First-principles data

compound & system & method & remark & result \\
\hline
the reaction Co(iPr-dad)2(g) + Si2H6(g) → CoSi2(s) + 8/3 CH3CCH(g) + 2 CH3CN(g) + C2H4(g) + 2 HCN(g) + 23/3 H2(g) & iPr-dad: 1,4-diisopropyl-1,4-diazabutadiene & RPBE//rev-vdW-DF2 & this method missed its lab check, putting depositions too far uphill & E$_{elec}$(products) − E$_{elec}$(reactants) 8.06 eV; Gibbs reaction energy at 200 °C, all gases at 1 bar each -3.01 eV; Gibbs reaction energy at 300 °C, all gases at 1 bar each -4.95 eV; Gibbs reaction energy at 400 °C, all gases at 1 bar each -6.89 eV \\
the gas-phase reaction SiCl3N(CH3)2 → SiCl3N(CH2)(CH3) + H & - & ωB97M-V//PBE0-D3(BJ) & not checked against measurements & 298 K enthalpy of reaction 390.2 kJ/mol \\